When the reaction C2H5S* → C2H5* + S* at a full inhibitor layer of diethyl sulfide (bound by Et2S → C2H5S* + C2H5*; 2.2 per nm²) on bare TiN(100) (1.78 nm² cell) is calculated with transition-state theory on r2SCAN+rVV10 (remark: this method missed its lab check on layers' densities and losses; the product can fall back, so it assumes a further step that takes 1 s; the products may lie far above their lowest places; the reference surface relaxed to a lower form; with estimated vibrations), the log10 of the net rate per site in s⁻¹, ignoring competing reactions (150 °C) is -5.7, the log10 of the net rate per site in s⁻¹, ignoring competing reactions (250 °C) is -4.5, the log10 of the net rate per site in s⁻¹, ignoring competing reactions (350 °C) is -3.8 and the log10 of the net rate per site in s⁻¹, ignoring competing reactions (450 °C) is -3.3. When the reaction [C6H5O]* + MoCl5 → Cl* + [C6H5O]MoCl4 at a full inhibitor layer of phenol (bound by phenol + OH* → C6H5O* + H2O; 4.1 per nm²) on a-SiO₂ with a surface OH coverage of 4.1 per nm² (A = 1.45 nm², P = 10 Pa) is calculated with transition-state theory on rev-vdW-DF2//r2SCAN+rVV10 (remark: not checked against measurements; one patch of a glass that a learned potential made; the slab has a lower form; with estimated vibrations), the log10 of the net rate per site in s⁻¹, ignoring competing reactions (250 °C) is -21.8, the log10 of the net rate per site in s⁻¹, ignoring competing reactions (400 °C) is -17.1 and the log10 of the net rate per site in s⁻¹, ignoring competing reactions (550 °C) is -14.0. We ran r2SCAN+rVV10 on the reaction O-H* + MoCl5 → O-MoCl4* + HCl at a full inhibitor layer of (dimethylamino)trimethylsilane (bound by SiMe3(NMe2) + H* → SiC3H9* + C2H7N; 3.1 per nm²), less one molecule per cell, on OH-terminated monoclinic HfO₂(-111) (2.3 terminal and 2.3 bridging OH nm⁻²) (1.31 nm² supercell) (remark: not checked against measurements; the reference layer relaxed to a lower form) and found that its reaction energy (from the separated reactants to the separated products) is -0.27 eV. We ran transition-state theory on r2SCAN+rVV10 on the reaction MoCl5 → MoCl4* + Cl* at a full inhibitor layer of phenylphosphonic acid (bound by PhPO3H2 → PC6H6O3* + ½ H2; 2.0 per nm²), less one molecule per cell, on bare tungsten(110) (A = 1.48 nm², P = 10 Pa) (remark: not checked against measurements; from a constrained structure, not a true saddle; other bonds change too; the product can fall back, so it assumes a further step that takes 1 s; with estimated vibrations) and found that its log10 of the net rate per site in s⁻¹, ignoring competing reactions (250 °C) is 2.4, its log10 of the net rate per site in s⁻¹, ignoring competing reactions (400 °C) is 2.1 and its log10 of the net rate per site in s⁻¹, ignoring competing reactions (550 °C) is 1.9.